Computed values

| crystal | symmetry | case | theory | result |
|---|---|---|---|---|
| ordered Hf₀.₅Ti₀.₅Te₂ | No. 10 | pressure: 1.5 GPa | HSE06+D3(BJ) | lowest optical phonon at the zone centre (negative if imaginary) 79.80 cm⁻¹ |
| AsNaTe₂Zr₂ | No. 166 | - | DFT-PBEsol | energy of formation -1.08 eV/atom |